| formula | system | method | remark | XPS chemical shift of Ta 4f7/2 from the substrate component [eV] |
|---|---|---|---|---|
| clean, distorted cubic TaN(100) surface | surface Ta atom (bonded to 5 N, and to N of the adsorbate; 0.6 Å below the adsorbate-free surface's top heavy atom; one of 2 alike) beside intact adsorbed SiH(NMe2)3, coverage 0.65 per nm² | RPBE ΔSCF on r2SCAN+rVV10 geometries | its lab check passed, but had no case like this; the thin slab distorts; the surface is metastable, as it has a lower form; the slab is probably too thin, so it may be 0.4 eV off | -0.26 |